[r²SCAN] Al-site Co at the commensurate RuAl(110)/TaN(0001) heterointerface, with TaN in the WC structure type and Ta-terminated, preferred site, area per solute 1.51 nm², surface cell ratio 6:10, relative rotation 24.7°, residual TaN strain 1.6% / -0.5% (remark: an idealized interface, with no sites tried inside the TaN): distance between the cobalt solute and its closest ruthenium neighbor = 2.54 Å, distance between the cobalt solute and its closest tantalum neighbor = 2.61 Å, distance between the cobalt solute and its closest aluminum neighbor = 2.80 Å, Bader charge on the Co solute atom = -0.02 e, local magnetic moment of the Co solute from Hirshfeld analysis = 1.60 μ_B, V_Vor(Co solute) = 14.2 Å^3